| Crystal | Case | Theory | Remark | Result |
|---|---|---|---|---|
| AlSb (F-43m) with Be replacing 3.12% of the Al atoms (5.4×10²⁰ cm⁻³) | ordered neutral dopants, r2SCAN+rVV10 lattice parameters of the pristine host, spin-orbit coupling neglected | LAK on r2SCAN geometries | not checked against measurements | Fermi velocity relative to that of the undoped band, corrected for supercell zone folding 1; fraction of spectral weight remaining in the unfolded band at the Fermi surface (FS) 98 %; Be-derived fraction of the band at the Fermi level EF 0.9 %; contribution of the replaced host atom to the band at the Fermi surface before doping 0.5 % |
| ZnSe (F-43m) with N replacing 1.56% of the Se atoms (3.4×10²⁰ cm⁻³) | periodic dopants in the neutral charge state, lattice vectors of the r2SCAN-relaxed undoped host, spin-orbit effects omitted | TASK on r2SCAN geometries | not checked against measurements | Fermi velocity relative to that of the undoped band, corrected for supercell zone folding 0.96; fraction of spectral weight remaining in the unfolded band at the Fermi surface (FS) 96 %; N-derived fraction of the band at the Fermi level EF 2.4 %; contribution of the replaced host atom to the band at the Fermi surface before doping 1.2 % |
| Te-substituted 2H-MoS2 (P63/mmc, 2.08% of S replaced, N_Te = 7.7×10²⁰ cm⁻³) | layered bulk, neutral dopants in a periodic supercell, undoped r2SCAN+rVV10 lattice parameters, without SOC | r2SCAN on r2SCAN+rVV10 geometries | not checked against measurements | CB group velocity divided by that of the pristine host, corrected for supercell folding and taken at the level one electron per impurity atom would reach 1.07; unfolded conduction-band spectral weight at the Fermi level expected for one electron per dopant 92 %; contribution of tellurium orbitals to the conduction band at the hypothetical Fermi surface for one electron per dopant 1.0 %; percentage contribution of the replaced atom to the undoped conduction band, at the level it would fill to if each dopant gave one electron 0.6 % |
| InGaZnO4 (R3m) with Se on 11.1% of the Ga sites (1.4×10²¹ cm⁻³) | crystal with Ga and Zn in separate layers, periodic array of neutral dopants, at the undoped r2SCAN lattice, site symmetry m, no spin-orbit coupling | LAK on r2SCAN geometries | not checked against measurements; another form is close in energy, and other methods may prefer it | CB group velocity divided by that of the pristine host, corrected for supercell folding and taken at the level one electron per impurity atom would reach 0.95; unfolded conduction-band spectral weight at the Fermi level expected for one electron per dopant 85 %; contribution of selenium orbitals to the conduction band at the hypothetical Fermi surface for one electron per dopant 2.5 %; percentage contribution of the replaced atom to the undoped conduction band, at the level it would fill to if each dopant gave one electron 1.9 % |
| AlN (P63mc) with P on 2.78% of the N sites (1.3×10²¹ cm⁻³) | periodic array of neutral dopants, at the undoped r2SCAN lattice, no spin-orbit coupling | DFT-r2SCAN | not checked against measurements | CB group velocity divided by that of the pristine host, corrected for supercell folding and taken at the level one electron per impurity atom would reach 0.97; unfolded conduction-band spectral weight at the Fermi level expected for one electron per dopant 83 %; contribution of phosphorus orbitals to the conduction band at the hypothetical Fermi surface for one electron per dopant 2.1 %; percentage contribution of the replaced atom to the undoped conduction band, at the level it would fill to if each dopant gave one electron 1.0 % |
| Ca-substituted GaN (P63mc, Ga-site dopant fraction 6.25%, dopant concentration 2.7×10²¹ cm⁻³) | periodic dopants in the neutral charge state, lattice vectors of the r2SCAN-relaxed undoped host, spin-orbit effects omitted | DFT-r2SCAN | not checked against measurements | band velocity relative to the undoped band's, corrected for the dopant array's band folding, valence band, at the level one hole per dopant would reach 0.87; retained unfolding weight (valence band, at the level for 1 hole per dopant) 61 %; Ca character of the VB at the one-hole-per-dopant Fermi level 1.1 %; share of the band on the replaced atom before doping, valence band, at the level that one hole per dopant would reach 1.5 % |
| Sn-doped InN (P63mc, 2.78% of In sites substituted, 8.9×10²⁰ cm⁻³) | periodic dopants in the neutral charge state, lattice vectors of the r2SCAN-relaxed undoped host, spin-orbit effects omitted | LAK on r2SCAN geometries | not checked against measurements | Fermi velocity relative to that of the undoped band, corrected for supercell zone folding 1; fraction of spectral weight remaining in the unfolded band at the Fermi surface (FS) 98 %; Sn-derived fraction of the band at the Fermi level EF 1.5 %; contribution of the replaced host atom to the band at the Fermi surface before doping 1.1 % |
| P-substituted ZnO (P63mc, Zn-site dopant fraction 2.78%, dopant concentration 1.2×10²¹ cm⁻³) | periodic neutral dopants, r2SCAN lattice of the undoped material, dopant site symmetry m, SOC not included | HSE06 on r2SCAN geometries | not checked against measurements; another form is close in energy, and other methods may prefer it | Fermi velocity relative to that of the undoped band, corrected for supercell zone folding 0.94; fraction of spectral weight remaining in the unfolded band at the Fermi surface (FS) 89 %; P-derived fraction of the band at the Fermi level EF 2.1 %; contribution of the replaced host atom to the band at the Fermi surface before doping 1.3 % |